- Bi2Ge3O9 (P63/m), Ge-site Ni, 1 out of 6: DFT-PBEsol net magnetic moment of the simulation cell (spin only) 4 Bohr magnetons, maximum site-projected spin moment 1.904 Bohr magnetons
- scandium lead hafnium oxide Sc2PbHfO6 (R3), Sc-site Cd (site 2 of 2), 1 out of 8: r2SCAN+rVV10 computed largest energy gap near the Fermi level 2.864 eV, computed E_gap (HOMO-LUMO) 0.231 eV
- Sc-Pd-Ag compound Sc4Pd2Ag (R-3m): DFT-PBEsol elastic tensor component C33 127.5 GPa, elastic tensor component C44 35.51 GPa, isotropic Poisson ratio (VRH) 0.380, longitudinal acoustic velocity (polycrystalline average) 4.530 km s⁻¹, aggregate shear-wave velocity VS 1.994 km s⁻¹, elastic-constant Debye temperature TD 248.2 K
- Hf-Ir-Au compound Hf4IrAu (P4/mmm), Au-site In, with 11.1% indium: r2SCAN+SOC density of states N(E) averaged over approximately EF ± 0.4 eV 0.530 states/eV per atom
- tantalum tungsten aluminum carbide Ta5WAl2C4 (P-3m1), neutral interstitial B, 48-atom cell, μi = μi(pure element): DFT-PBEsol formation enthalpy 2.01 eV
- LaSbP2 (Cm), (010) surface, 7.9 Å film: DFT (r2SCAN) VBM depth below vacuum 4.56 eV
- Mg2ZnHgSSe3 (Pm): DFT-PBEsol atomic volume 24.9 A^3/atom
- titanium niobium carbide TiNb2C2 (C2/c), (110)-oriented surface, slab thickness = 13.3 Å: DFT-PBEsol density of states N(E) averaged over approximately EF ± 0.2 eV 0.538 states/eV per atom